Simulation summary

Compound & Space group & Case & Method & Remark & Result & experiment \\
\hline
Cs2TlInF6 & Fm-3m & - & DFT-LDA & - & volume 19.6 Å³/atom & - \\
WSiC2 & R3m & - & DFT-LDA & - & basal-plane resistivity scaling figure of merit (ρ0λ) 13.34 10⁻¹⁶ Ω m²; product of resistivity and electron mean free path along the c direction 23.99 10⁻¹⁶ Ω m² & - \\
Al3Co3TaTi & P-4m2 & - & PET-OMat-S (machine-learned potential) & without LO-TO splitting & highest Γ-point phonon frequency 390 cm-1 & - \\
SnMn3 & P63/mmc & spin polarisation off & DFT (PBEsol) & - & electronic density of states near the Fermi level (within about 0.2 eV) 2.444 states/eV per atom; energy referenced to the solution from a ferromagnetic initial guess 233.6 meV per Mn atom & - \\
ordered MoS0.5Se1.5 & - & ultrathin sheet & DFT (PBE) & doubtful & E_vac − E_CBM 3.87 eV & - \\
AgNiPBr & R3m & at 4.5 GPa & DFT (PBE) & - & lattice parameter a 3.393 Å; unit cell dimension c 21.39 Å; mass density 6.482 g/cc; average nearest-neighbour interatomic distance 2.424 Å; average distance from the P site to its 3 nearest neighbors 2.263 Å & - \\
S & P3221 & - & GW (G0W0@PBE) & - & calculated E_gap 3.28 eV & S (native sulfur, Fddd): band gap 2.6 eV (approximate) \\
Nb2HfCN2 & P3m1 & - & DFT-LDA & - & lattice parameter a 3.130 Å; unit cell dimension c 7.641 Å; mass density 10.36 g/cc; average nearest-neighbour interatomic distance 2.199 Å; d_min(C–first shell) 2.199 Å; distance from carbon to the furthest atom in its first coordination sphere 2.235 Å & - \\
Ga2YLaO6 & P4/mmm & - & r2SCAN meta-GGA & - & C33 357.9 GPa; C44 112.5 GPa; ν_VRH 0.265; polycrystalline longitudinal elastic wave velocity vl 7.226 km/s; shear sound speed (polycrystalline) 4.085 km/s; θD from elastic constants 603.0 K & - \\
InB2N3 & Cmc21 & -1.5% biaxial strain in the (100) plane & r2SCAN meta-GGA & - & volume 8.1 Å³/atom & - \\
ordered PtGe0.125Si0.875 & Cm & +1% equibiaxial strain in (010) & PET-OMAD-S (machine-learned potential) & - & strain energy per atom 1.736 meV atom⁻¹; average in-plane stress (σxx + σyy)/2 (tensile > 0) 1.843 GPa & - \\
InTe & P-6m2 & +1.5% equibiaxial strain in (0001) & PBE+D3(BJ) & - & frequency of the lowest Γ-point optical mode (negative values denote imaginary frequencies) 20.34 cm-1 & - \\
ordered Ta0.25Nb0.75P & R-3m & - & MACE-MPA-0 (machine-learned potential) & - & C44 141.6 GPa; ν_VRH 0.276; polycrystalline longitudinal elastic wave velocity vl 5.734 km/s; shear sound speed (polycrystalline) 3.187 km/s; θD from elastic constants 427.5 K & - \\
ordered Mg0.5Zn0.5O & Pmn21 & - & MACE-MPA-0 (machine-learned potential) & - & bulk modulus K 108 GPa & - \\
Al2In2Ca & Imm2 & - & PBE+D3 & - & electronic density of states near the Fermi level (within about 0.2 eV) 0.295 states/eV per atom & - \\
MgK2F2Cl2 & I4/mmm & - & PET-MAD-S 1.6 (machine-learned potential) & - & C44 8.48 GPa & - \\